Calculated properties

Compound & Case & Functional & Result \\
\hline
gaseous GaMe(OMe)2 & name: dimethoxo(methyl)gallium & ωB97X-D3(BJ) & Ga partial atomic charge (Hirshfeld) 0.62 e; q_Hirshfeld(CH₃) -0.10 e; charge on each OCH3 ligand (Hirshfeld) -0.26 e \\
gaseous GaCl(NMe2) & name: chloro(dimethylamido)gallium & ωB97X-D3(BJ) & Ga partial atomic charge (Hirshfeld) 0.40 e; Cl partial atomic charge (Hirshfeld) -0.24 e; net charge on the dimethylamino ligand from Hirshfeld population analysis -0.15 e; Hirshfeld spin density on Ga 0.75; Hirshfeld spin density on Cl 0.13; NMe2 Hirshfeld spin population 0.13 \\
gaseous GaCl3(NMe3) & name: trichloro(trimethylamine)gallium & ωB97X-D3(BJ) & Ga partial atomic charge (Hirshfeld) 0.40 e; Hirshfeld charge q(Cl) per atom -0.24 e; Hirshfeld charge on the trimethylamine ligand 0.33 e \\
gaseous GaHMe & name: hydrido(methyl)gallium & ωB97X-D3(BJ) & Ga partial atomic charge (Hirshfeld) 0.29 e; Hirshfeld charge of the lone H atom attached to the central Ga atom -0.14 e; q_Hirshfeld(CH₃) -0.16 e; Hirshfeld spin density on Ga 0.76; Hirshfeld spin density on the terminal H of the central Ga atom 0.11; spin population on the CH₃ ligand from Hirshfeld analysis 0.14 \\
gaseous GaMeBr2 & name: dibromo(methyl)gallium & ωB97X-D3(BJ) & Ga partial atomic charge (Hirshfeld) 0.47 e; q_Hirshfeld(CH₃) -0.09 e; Hirshfeld charge q(Br) per atom -0.19 e \\
gaseous GaH3(OMe2)⁺ & doublet, cation of: (dimethyl ether)trihydridogallium & ωB97X-D3(BJ) & Ga partial atomic charge (Hirshfeld) 0.55 e; algebraically smallest Hirshfeld (stockholder) charge on one hydrogen atom bound solely to the central gallium -0.05 e; most positive Hirshfeld partial charge on a single terminal H at the Ga centre 0.03 e; Hirshfeld charge on the dimethyl ether ligand 0.44 e; Hirshfeld spin density on Ga 0.30; lowest Hirshfeld spin on a single terminal H at the Ga centre -0.01 \\
gaseous GaI3⁺ & doublet, cation of: gallium triiodide & ωB97X-D3(BJ) & Ga partial atomic charge (Hirshfeld) 0.42 e; least positive Hirshfeld partial charge among the iodine atoms 0.12 e; highest Hirshfeld charge on any I atom 0.23 e; Hirshfeld spin density on Ga 0.01; minimum stockholder (Hirshfeld) spin population at an individual I atom -0.01; max. Hirshfeld spin on any one I atom 0.50 \\
gaseous GaMe(NH2) & name: amido(methyl)gallium & ωB97X-D3(BJ) & Ga partial atomic charge (Hirshfeld) 0.33 e; q_Hirshfeld(CH₃) -0.14 e; Hirshfeld charge on the NH2 ligand -0.19 e; Hirshfeld spin density on Ga 0.76; spin population on the CH₃ ligand from Hirshfeld analysis 0.17; Hirshfeld spin on NH2 0.08 \\
gaseous Ga(iPr)2⁺ & singlet, cation of: diisopropylgallium & ωB97X-D3(BJ) & Ga partial atomic charge (Hirshfeld) 0.77 e; Hirshfeld charge on each isopropyl ligand 0.11 e \\
gaseous Ga(tBu)3⁺ & doublet, cation of: tris(tert-butyl)gallium & ωB97X-D3(BJ) & Ga partial atomic charge (Hirshfeld) 0.56 e; least positive Hirshfeld charge on one tert-butyl ligand 0.05 e; most positive Hirshfeld charge on one tert-butyl ligand 0.34 e; Hirshfeld spin density on Ga 0.13; lowest Hirshfeld spin population on one tert-butyl ligand 0.06; highest Hirshfeld spin population on one tert-butyl ligand 0.74 \\
gaseous GaMeI & name: iodo(methyl)gallium & ωB97X-D3(BJ) & Ga partial atomic charge (Hirshfeld) 0.31 e; q_Hirshfeld(CH₃) -0.11 e; I partial atomic charge (Hirshfeld) -0.20 e; Hirshfeld spin density on Ga 0.66; spin population on the CH₃ ligand from Hirshfeld analysis 0.19; Hirshfeld spin density on I 0.16 \\
gaseous GaMe2(Me-amd)⁺ & doublet, cation of: (N,N'-dimethylacetamidinato)dimethylgallium & ωB97X-D3(BJ) & Ga partial atomic charge (Hirshfeld) 0.54 e; net charge on each methyl ligand from Hirshfeld population analysis -0.09 e; Hirshfeld charge on the N,N'-dimethylacetamidinato ligand 0.65 e; Hirshfeld spin density on Ga 0.01; Hirshfeld fragment spin population per methyl ligand 0; Hirshfeld spin population on the N,N'-dimethylacetamidinato ligand 0.99 \\